Computed values

The point defect V(P) (q = 0) (next to 1 Al and 3 In) in In5Al3P3As5 in Pm (supercell size: 32 atoms) was studied in r²SCAN, where its mean outward displacement of first-shell atoms from the defect site equals -0.151 Å and its largest atomic shift in the host crystal equals 0.597 Å.

A neutral Ba vacancy in BaMg3Ga2 in P-1 (36-atom cell) was studied in r²SCAN, where its mean outward displacement of first-shell atoms from the defect site equals 0.003 Å and its largest atomic shift in the host crystal equals 0.204 Å.

Within HSE, the point defect V(O) (q = 0) (next to 2 Ge and 1 Hf) in Hf2TiGeO8 in P2/m (supercell size: 24 atoms) is found to have a mean outward displacement of first-shell atoms from the defect site of 0.040 Å and a largest atomic shift in the host crystal of 0.151 Å.

Within r²SCAN, the point defect V(In) (q = 0) (site 1 of 2) in Mg7In4Sn intermetallic in P-3m1 (supercell size: 48 atoms) is found to have a mean outward displacement of first-shell atoms from the defect site of -0.019 Å and a largest atomic shift in the host crystal of 0.053 Å.

A neutral C-on-Ge antisite in Cr3GeC in Cmcm (30-atom cell) was studied in r²SCAN (remark: doubtful), where its mean outward displacement of first-shell atoms from the defect site equals -0.221 Å and its largest atomic shift in the host crystal equals 0.425 Å.

Within r²SCAN, a neutral O vacancy (next to 1 Ca, 3 O and 3 Rh) in Ca2Rh3AgO8 in R3m (56-atom cell) is found to have a mean outward displacement of first-shell atoms from the defect site of -0.035 Å and a largest atomic shift in the host crystal of 0.069 Å.

A neutral Rh vacancy in NiRhF6 in R-3 (32-atom cell) was studied in r²SCAN, where its mean outward displacement of first-shell atoms from the defect site equals 0.186 Å and its largest atomic shift in the host crystal equals 0.244 Å.

The point defect V(Ge) (q = 0) (site 2 of 6) in Ge3Si in P-1 (supercell size: 32 atoms) was studied in r²SCAN, where its mean outward displacement of first-shell atoms from the defect site equals -0.167 Å and its largest atomic shift in the host crystal equals 0.296 Å.

Within GGA-PBEsol, the point defect V(Ga) (q = 0) (site 2 of 7) in InGa7AsSb7 in R3m (supercell size: 48 atoms) is found to have a mean outward displacement of first-shell atoms from the defect site of -0.374 Å and a largest atomic shift in the host crystal of 0.452 Å.

A neutral Ba vacancy in BaCaZnTe3 in Cmcm (36-atom cell) was studied in r²SCAN, where its mean outward displacement of first-shell atoms from the defect site equals 0.027 Å and its largest atomic shift in the host crystal equals 0.122 Å.

Within r²SCAN, the point defect V(Ag) (q = 0) in Sc3Rh2Ag intermetallic in P4/mmm (supercell size: 24 atoms) is found to have a mean outward displacement of first-shell atoms from the defect site of -0.010 Å and a largest atomic shift in the host crystal of 0.040 Å.

Within r²SCAN, the point defect V(N) (q = 0) (next to 2 Hf and 4 Zr) in hafnium zirconium nitride (Hf2Zr2N3) in P-1 (supercell size: 28 atoms) is found to have a mean outward displacement of first-shell atoms from the defect site of 0.029 Å and a largest atomic shift in the host crystal of 0.047 Å.

The point defect V(Ti) (q = 0) (site 3 of 3) in Ti3Pd4Al intermetallic in Pmma (supercell size: 32 atoms) was studied in r²SCAN, where its mean outward displacement of first-shell atoms from the defect site equals -0.036 Å and its largest atomic shift in the host crystal equals 0.100 Å.

Within r²SCAN, the point defect Ge(Ca) (q = 0) in calcium copper zinc germanide (Ca2Cu4ZnGe3) in P-4m2 (supercell size: 30 atoms) is found to have a mean outward displacement of first-shell atoms from the defect site of -0.009 Å and a largest atomic shift in the host crystal of 0.157 Å.

Within r²SCAN, the point defect V(Au) (q = 0) (14-fold site) in Mg2Au4CuSn intermetallic in R-3m (supercell size: 32 atoms) is found to have a mean outward displacement of first-shell atoms from the defect site of -0.078 Å and a largest atomic shift in the host crystal of 0.945 Å.

The point defect V(Fe) (q = 0) (site 2 of 3) in Fe3Co intermetallic in P4/nmm (supercell size: 32 atoms) was studied in r²SCAN, where its mean outward displacement of first-shell atoms from the defect site equals -0.058 Å and its largest atomic shift in the host crystal equals 0.081 Å.